DFT results

amorphous phase of InGaZnO4 (3 K/ps quench), H atom (neighbours In at 1.79 Å (which has 5 O), Ga at 2.14 Å (5 O); nearest O at 2.45 and 2.47 Å) at interstitial H (charge -1; as H on metal; nearest metals In at 1.8 Å, Ga at 2.1 Å, Ga at 2.6 Å, Ga at 2.8 Å and Ga at 2.8 Å)
functional: LAK on r2SCAN geometries
remark: such values missed their lab check, which had only other elements; a learned potential made the glass; usually not the lowest form at this charge; includes a lasting rearrangement of the glass
²H quadrupole coupling constant C_Q: 0.060 MHz
electric field gradient asymmetry parameter: 0.05